First-principles data

[r2SCAN+rVV10//rev-vdW-DF2] reaction MoO(acac)2(OH)* → MoO2(acac)2* + H* on Mo(111), acac: acetylacetonate (remark: this method puts whole depositions too far uphill; close to its periodic image, so may depend on the cell's size): ΔE_r (each adsorbed species calculated separately) = 0.43 eV
[rev-vdW-DF2] the reaction Ni(tmeda)Cl2* → Ni(tmeda)Cl* + Cl* on Al-terminated Ni2Al3(10-11), tmeda: tetramethylethylenediamine (remark: this method puts whole depositions too far uphill): ΔE_r (each adsorbed species calculated separately) = -0.62 eV